* TaW [P-1], Ta-site Zr (Zr_Ta) (site 3 of 4), 1 in 16: GAM density of states within about 0.4 eV of the Fermi energy 0.777 states/eV per atom
* SSc4Se5 [C2/m]: PBEsol (remark: doubtful: it relaxed to a cell whose proportions differ from the given one's by over 8%) density of states within about 0.4 eV of the Fermi energy 0.180 states/eV per atom
* pentavanadium octasulfide [C2/m], vanadium-site Lu (Lu_V) (site 3 of 3), 1 in 10: BEEF-vdW density of states within about 0.4 eV of the Fermi energy 0.624 states/eV per atom, spin polarization ratio near the Fermi energy 63.69 %, total magnetization of the cell 15.51 Bohr magnetons, maximum local spin moment 1.950 Bohr magnetons
* L11 PdAg [R-3m], Cu substituting for Pd, 1 in 16: HSE06 density of states within about 0.4 eV of the Fermi energy 0.282 states/eV per atom
* 1T-HfTe2 [P-3m1], K substituting for Hf, 1 in 9: r2SCAN density of states within about 0.4 eV of the Fermi energy 0.344 states/eV per atom
* Co3Ni4 [I4/mmm], Co-site Zn (Zn_Co) (next to 4 Co and 8 Ni), 16.7% Zn: PBEsol density of states within about 0.4 eV of the Fermi energy 1.258 states/eV per atom, spin polarization ratio near the Fermi energy -58.73 %, total magnetization of the cell 12.3 Bohr magnetons, maximum local spin moment 1.702 Bohr magnetons
* AsScZr2 [Cmcm], As-site Si (Si_As), 1 in 6: r2SCAN+SOC density of states within about 0.4 eV of the Fermi energy 0.821 states/eV per atom
* NiPt3Se8 [R-3m], Pt-site Au (Au_Pt), 1 in 12: HSE06 density of states within about 0.4 eV of the Fermi energy 0.195 states/eV per atom
* Hf2N5Ti2V [R-3m], neutral antisite Hf on the Ti sublattice (Hf_Ti), 40-atom cell: HSE06 density of states within about 0.4 eV of the Fermi energy 0.308 states/eV per atom
* Ag6AlGa [P4/mmm], neutral O in an interstitial position (O_i), 32-atom cell: HSE06 density of states within about 0.4 eV of the Fermi energy 0.235 states/eV per atom
* C5Si3TiW [P3m1], neutral vacancy on the Si sublattice (V_Si) (site 3 of 3), 40-atom cell: HSE06 density of states within about 0.4 eV of the Fermi energy 0.207 states/eV per atom
* S4Se2Sn2Ta, S-site Cl (Cl_S) (next to 3 Sn) in a sheet, 1 in 12: HSE06 density of states within about 0.4 eV of the Fermi energy 0.217 states/eV per atom